Within PBEsol, Cs3Rb2AgSb2 (R-3m) is found to have a Debye temperature from elastic constants of 116.6 K.